{"compound": "monoclinic Al1 In5 N6", "space_group": "Cm", "method": "DFT-PBEsol", "density ρ [g/cm³]": 6.512, "average nearest-neighbor distance ⟨d_NN⟩ [angstrom]": 2.065, "lattice parameter along the a axis [angstrom]": 12.73, "unit-cell edge length b [angstrom]": 3.455, "unit cell dimension c [angstrom]": 8.225, "β angle of the conventional unit cell [degrees]": 105.0}
{"compound": "orthorhombic Cr1 F4 Mg1", "space_group": "Cmmm", "method": "DFT-PBE", "density ρ [g/cm³]": 3.458, "average nearest-neighbor distance ⟨d_NN⟩ [angstrom]": 1.995, "lattice parameter along the a axis [angstrom]": 6.596, "unit-cell edge length b [angstrom]": 6.763, "unit cell dimension c [angstrom]": 3.278, "mean bond length between the Cr site and its 6 nearest neighbours [angstrom]": 2.112}
{"compound": "tetragonal Nb1 O8 Ta2 Zr1", "space_group": "P4̄m2", "method": "DFT-PBE", "density ρ [g/cm³]": 8.740, "average nearest-neighbor distance ⟨d_NN⟩ [angstrom]": 2.129, "lattice parameter along the a axis [angstrom]": 3.566, "unit cell dimension c [angstrom]": 10.07, "mean bond length between the Nb site and its 4 nearest neighbours [angstrom]": 2.190}
{"compound": "orthorhombic Hf1 Si4 Ta1", "space_group": "Pmma", "method": "DFT (LDA)", "density ρ [g/cm³]": 8.672, "average nearest-neighbor distance ⟨d_NN⟩ [angstrom]": 2.524, "lattice parameter along the a axis [angstrom]": 3.606, "unit-cell edge length b [angstrom]": 3.568, "unit cell dimension c [angstrom]": 14.04, "mean bond length between the Hf site and its 10 nearest neighbours [angstrom]": 2.732}
{"compound": "Ge2Bi2STe4", "space_group": "Cm", "method": "DFT-PBE", "density ρ [g/cm³]": 6.298, "average nearest-neighbor distance ⟨d_NN⟩ [angstrom]": 2.783, "lattice parameter along the a axis [angstrom]": 13.49, "unit-cell edge length b [angstrom]": 6.170, "unit cell dimension c [angstrom]": 9.697, "β angle of the conventional unit cell [degrees]": 133.7}
{"compound": "orthorhombic Ba2 O9 Sr1 Zr3", "space_group": "Cmmm", "method": "DFT-PBE", "density ρ [g/cm³]": 5.791, "average nearest-neighbor distance ⟨d_NN⟩ [angstrom]": 2.272, "lattice parameter along the a axis [angstrom]": 5.955, "unit-cell edge length b [angstrom]": 17.85, "unit cell dimension c [angstrom]": 4.209, "mean bond length between the Zr site and its 6 nearest neighbours [angstrom]": 2.104}
{"compound": "tetragonal Hf1 O6 Sr1 Ti2", "space_group": "P4/mmm", "method": "DFT-PBEsol", "density ρ [g/cm³]": 6.712, "average nearest-neighbor distance ⟨d_NN⟩ [angstrom]": 2.053, "lattice parameter along the a axis [angstrom]": 3.855, "unit cell dimension c [angstrom]": 7.623, "mean bond length between the Sr site and its 12 nearest neighbours [angstrom]": 2.835}
{"compound": "tetragonal Hf1 O4 V1", "space_group": "I4̄m2", "system": "AFM, alternating (101) planes", "method": "DFT-PBEsol", "density ρ [g/cm³]": 6.544, "average nearest-neighbor distance ⟨d_NN⟩ [angstrom]": 1.892}
{"compound": "trigonal Ca1 Hg1 S4 Zn2", "space_group": "P3m1", "method": "DFT-PBE", "density ρ [g/cm³]": 4.259, "average nearest-neighbor distance ⟨d_NN⟩ [angstrom]": 2.451, "lattice parameter along the a axis [angstrom]": 4.056, "unit cell dimension c [angstrom]": 13.67, "mean bond length between the Ca site and its 4 nearest neighbours [angstrom]": 2.656}
{"compound": "rhombohedral As7 Ga3 Sb4", "space_group": "R3m", "method": "DFT-PBE", "density ρ [g/cm³]": 4.792, "average nearest-neighbor distance ⟨d_NN⟩ [angstrom]": 2.607, "lattice parameter along the a axis [angstrom]": 4.000, "unit cell dimension c [angstrom]": 91.57, "mean bond length between the Sb site and its 4 nearest neighbours [angstrom]": 2.955}
{"compound": "trigonal Hf1 S3 Se1 Sn1", "space_group": "P3m1", "method": "PBE+D3(BJ)", "density ρ [g/cm³]": 5.705, "average nearest-neighbor distance ⟨d_NN⟩ [angstrom]": 2.582, "lattice parameter along the a axis [angstrom]": 3.665, "unit cell dimension c [angstrom]": 11.82, "mean bond length between the Hf site and its 6 nearest neighbours [angstrom]": 2.606}
{"compound": "monoclinic Al1 Cl8 Ta1", "space_group": "P2", "method": "PBE+D3(BJ)", "density ρ [g/cm³]": 2.954, "average nearest-neighbor distance ⟨d_NN⟩ [angstrom]": 2.221, "lattice parameter along the a axis [angstrom]": 5.671, "unit-cell edge length b [angstrom]": 8.083, "unit cell dimension c [angstrom]": 6.033, "β angle of the conventional unit cell [degrees]": 92.43}
{"compound": "orthorhombic Al12 Nb1 Ta1 Ti2", "space_group": "Pmmm", "method": "DFT-r2SCAN", "density ρ [g/cm³]": 4.598, "average nearest-neighbor distance ⟨d_NN⟩ [angstrom]": 2.703, "lattice parameter along the a axis [angstrom]": 3.824, "unit-cell edge length b [angstrom]": 7.647, "unit cell dimension c [angstrom]": 8.565, "mean bond length between the Ti site and its 12 nearest neighbours [angstrom]": 2.809}
{"compound": "tetragonal Bi1 Se1 Te1 Tl1", "space_group": "P4/mmm", "method": "DFT-PBE", "density ρ [g/cm³]": 8.168, "average nearest-neighbor distance ⟨d_NN⟩ [angstrom]": 3.150, "lattice parameter along the a axis [angstrom]": 4.455, "unit cell dimension c [angstrom]": 6.351, "mean bond length between the Te site and its 6 nearest neighbours [angstrom]": 3.159}
{"compound": "tetragonal Ge1 O4 Ti1", "space_group": "P4̄m2", "method": "DFT-PBEsol", "density ρ [g/cm³]": 5.260, "average nearest-neighbor distance ⟨d_NN⟩ [angstrom]": 1.853, "lattice parameter along the a axis [angstrom]": 3.298, "unit cell dimension c [angstrom]": 5.353, "mean bond length between the Ti site and its 4 nearest neighbours [angstrom]": 1.855}
{"compound": "monoclinic Co6 Cu1 Ni1", "space_group": "Pm", "method": "DFT-PBEsol", "density ρ [g/cm³]": 9.419, "average nearest-neighbor distance ⟨d_NN⟩ [angstrom]": 2.427, "lattice parameter along the a axis [angstrom]": 4.288, "unit-cell edge length b [angstrom]": 2.438, "unit cell dimension c [angstrom]": 8.126, "β angle of the conventional unit cell [degrees]": 99.13}